Ni-Cu-In compound NiCu5In2 (space group P4/mmm), neutral vacant In site (next to 12 Cu), 32-atom host supercell, chemical potentials taken from the elemental phases | r²SCAN | E_f 1.47 eV
silver tin selenide (Ag5SnSe6) (space group C2/m), (010) surface plane, t_film = 17.3 Å | PBEsol | γ_surf 0.52 J/m2
Mg3YCu3 (space group P63/m), (0001) surface, 4.4 Å film | SOGGA | DOS within ~0.2 eV of EF 0.707 states/eV per atom
Nb-W-Mo compound NbWMo2 (space group F-43m), substitutional Ti on the W site, 1 in every 8 substituted | PBEsol | substitution energy -0.27 eV
Sc-Zr-Ru compound Sc4ZrRu5 (space group P4/mmm) | PET-OMAD-S (machine-learned potential) (remark: without LO-TO splitting) | highest-frequency Γ mode without LO–TO splitting 293 cm⁻¹
Zr6C3O2 (space group C2/m) | HSE12s | calculated band gap 0.00 eV
Zr-Pd-Au compound Zr4PdAu (space group P4/mmm) | HSE06 | DOS within ~0.4 eV of EF 0.463 states/eV per atom
Ta-Rh-Co compound Ta2RhCo (space group Pmmm) | PET-OMat-S (machine-learned potential) | average volume per atom 15.1 Å^3/atom
Ni-Zn-Al compound NiZn2Al6 (space group P31m), neutral vacant Zn site, 27-atom host supercell, chemical potentials taken from the elemental phases | PBEsol | E_f 1.10 eV
sodium lithium lanthanum phosphide (NaLi2LaP2) (space group P-3m1) | PBEsol | incompressibility 53 GPa
Co-Pd compound CoPd3 (space group I4/mmm), (100) surface plane, t_film = 7.6 Å | r²SCAN | electron work function 4.86 eV
SrRu2O6 (space group P-31m), Se substituting for O, 1 in 18 | PBEsol (remark: doubtful: the cells may differ in a second way, such as a distortion that only some of them made, so their differences needn't come from the stated change) | substitution energy 2.44 eV
hafnium niobium carbide (Hf2Nb3C5) (space group C2/m), substitutional Ta on the Nb site (site 1 of 2), 1 in every 9 substituted | r²SCAN | a 5.558 angstrom | b-axis length 3.209 angstrom | length of lattice vector c 13.24 angstrom | mean dopant-site bond length (CN = 6) 2.244 angstrom | relative change in volume per atom -0.100 %
Y2RuIn3 (space group P63/mmc), (10-10) surface, 15.0 Å film | PET-MAD-S 1.6 (machine-learned potential) | γ_surf 1.11 J/m2
Au2V4CN (space group P-3m1) | OFR2 (remark: doubtful: it includes the strain energy of another functional's geometry) | formation enthalpy -0.62 eV atom⁻¹
Mo4WS4Se6, substitutional Sb on the Se site (site 1 of 6) in a sheet, 1 in every 12 substituted | MS1 (remark: doubtful) | net spin magnetic moment per cell 1 μB
Na3BaCa2Sb2Bi (space group Amm2) | HSE06 | directional harmonic mean hole mass ⟨1/mh*⟩⁻¹ 0.296 m₀ | enthalpy of mixing ΔH_mix from the P-62m end members Na3Ba3Sb2Bi and Na3Ca3Sb2Bi 5.135 meV per atom
rubidium gadolinium oxide (RbGdO2) (space group R-3m), (11-20) surface plane, t_film = 7.0 Å | r²SCAN | ionization potential 3.29 eV
silver silicide (Ag4Si) (space group P-421c) | PET-OMat-S (machine-learned potential) | C44 39.63 GPa | Poisson's ratio (Hill) 0.312 | isotropic aggregate VP 3.598 km s⁻¹ | isotropic aggregate VS 1.882 km s⁻¹ | Debye temperature from elastic constants 239.9 K
Ni-Au-Cu-Zn compound NiAuCu2Zn4 (space group R-3m), neutral Au on the Ni site, 32-atom supercell | r²SCAN | mean radial shift ⟨Δr⟩ of the defect's first neighbours (negative if inward) 0.114 angstrom | maximum host-atom displacement 0.133 angstrom
Mn-Co-Ga compound MnCo2Ga3 (space group P4/mmm) | PBEsol (remark: without LO-TO splitting) | highest-frequency Γ mode without LO–TO splitting 263 cm⁻¹
potassium lithium copper bromide (KLiCu2Br4) (space group I222) | HSE06 | average volume per atom 29.5 Å^3/atom
AlYGeO5 (space group Pbam), substitutional F on the O site (next to 2 Ge), 1 in every 20 substituted | N12 (remark: doubtful: the moment doesn't fit the electron count, so bands are partly filled on this k-mesh) | net spin magnetic moment per cell 0.501 μB | highest spin moment of any atom 0.072 μB
Ta-Rh-Zn compound TaRh2Zn (space group I4/mmm), substitutional Cu on the Zn site, 1 in every 8 substituted | r2SCAN+SOC | DOS within ~0.4 eV of EF 0.309 states/eV per atom
CaPd4Ge2 (space group P42/mnm), (001) surface, 3.9 Å film | r²SCAN | electron work function 4.26 eV
cobalt nickel silicide (CoNiSi) (space group Pnma), (001) surface plane, t_film = 7.0 Å | LDA | DOS within ~0.2 eV of EF 0.840 states/eV per atom
Hf4CoP (space group P4/mcc) | PBEsol | formation enthalpy -0.67 eV atom⁻¹
Mg-Hf-Ag compound Mg4HfAg5 (space group P4/mmm) | HISS | DOS within ~0.2 eV of EF 0.357 states/eV per atom
ordered Sn0.5Ge0.5Te (space group C2), substitutional Bi on the Sn site (site 2 of 3), 1 in every 9 substituted | PBEsol (remark: doubtful) | substitution energy 0.56 eV
Li2SiTeO6 (space group R3), substitutional Nb on the Te site, 1 in every 7 substituted | r²SCAN | calculated largest spacing between adjacent energy levels near the Fermi level 4.146 eV | calculated energy gap between occupied and unoccupied states 0.162 eV
lead cadmium sulfide (PbCd3S4) (space group Cm) | PBEsol | formation enthalpy -0.54 eV atom⁻¹
magnesium yttrium telluride (MgY2Te4) (space group I41/amd), substitutional Cu on the Mg site, 1 in every 4 substituted | MACE-MPA-0 (machine-learned potential) | substitution energy 1.72 eV